First-principles data

rev-vdW-DF2 run on 5-layer MoSe2 with AbA BcB CaC AbA CaC stacking, sites labeled bottom to top, uppercase for anions and lowercase for cations (remark: not checked against measurements; sensitive to the choice of valence shells) finished: binding energy per interface between layers = 22.61 meV Å⁻²
rev-vdW-DF2 run on parallel two-layer stack of MgBr2 on HfSe2 during interlayer slip from the AbC AbC state to the AbC BcA state, bottom-up stacking notation, uppercase anions, strained into a commensurate 1×1 cell (remark: not checked against measurements; sensitive to the choice of valence shells) finished: interlayer binding energy for AbC AbC stacking = 15.40 meV Å⁻², energy barrier for sliding out of AbC AbC stacking = 17.77 meV per unit cell, sliding energy barrier per unit area, starting from AbC AbC stacking = 1.445 meV Å⁻², Eb for sliding from AbC BcA stacking = 6.80 meV per unit cell, τ_max for interlayer sliding out of AbC AbC stacking = 299 MPa
optB86b-vdW run on AbbA–BccB–CbbC-stacked 3L InSe, sites labeled bottom to top, uppercase for anions and lowercase for cations (remark: not checked against measurements; sensitive to the choice of valence shells) finished: binding energy per interface between layers = 18.68 meV Å⁻²
optB86b-vdW run on antiparallel bilayer of WS2 on MoS2 sliding from AbA BaB to AbA CbC stacking, bottom-up stacking notation, uppercase anions, strained into a commensurate 1×1 cell (remark: not checked against measurements; this method probably binds layers somewhat too strongly) finished: layer-layer binding energy in the AbA BaB registry = 25.12 meV Å⁻², sliding energy barrier from AbA BaB stacking = 21.91 meV per unit cell, areal energy barrier for lateral sliding out of the AbA BaB stacking order = 2.526 meV Å⁻², energy barrier to leaving the AbA CbC stacking order by sliding = 5.24 meV per unit cell
rev-vdW-DF2 run on 4-layer stack of MoSi2N4 in AbBcBbA CaAbAaC AbBcBbA BcCaCcB stacking, sites labeled bottom to top, uppercase for anions and lowercase for cations (remark: not checked against measurements; this method probably binds layers somewhat too strongly) finished: binding energy per interface between layers = 22.92 meV Å⁻²
LDA run on bilayer of SnSSe (S-Sn-Se from the bottom) on SnSSe (Se-Sn-S from the bottom) sliding from AcB CaB to AcB AbC stacking, sites labeled bottom to top, uppercase for anions and lowercase for cations (remark: not checked against measurements; the LDA lacks long-range dispersion) finished: interlayer cohesive energy = 11.70 meV Å⁻²